Formula & Symmetry & Method & Result \\
\hline
Ta4Ga2N & Pbam & DFT (r2SCAN) & formation energy per atom -0.5 eV atom⁻¹ \\
monoclinic Ba2Cu2SSe2 & C2/m, no. 12 & DFT (r2SCAN) & lattice parameter along the a axis 12.31 angstrom; b lattice parameter 4.184 angstrom; c 7.777 angstrom \\